Computed values

r²SCAN gives a sheet of GeSb2Se4 (remark: doubtful) an IP of 4.94 eV.

HSE predicts that a 2D slab of ordered Hf0.75Ti0.25Se2 (uniaxially strained in-plane by +1%, normal to a shortest lattice vector) has an IP of 5.97 eV.

GGA-PBEsol gives a 2D slab of Zr3Cl4F2 (uniaxially strained in-plane by +0.75%, normal to a shortest lattice vector) an IP of 4.04 eV.

r²SCAN predicts that a 2D slab of PtSSe (in the SnSSe lattice) (remark: doubtful) has an IP of 6.56 eV.